band alignment in G0W0 (on r2SCAN's bands) run on pyroxene-type GaBiO₃, (010) surface (remark: about 0.7 eV less on a face of like energy) finished: min(HER margin, OER margin) at pH = 7 (G0W0, lowest-energy facet) = 0.62 eV
band alignment in G0W0 (on r2SCAN's bands) run on K2WO4 (C2/m), (001) surface (remark: about 1.5 eV less on a face of like energy) finished: min(HER margin, OER margin) at pH = 7 (G0W0, lowest-energy facet) = 2.83 eV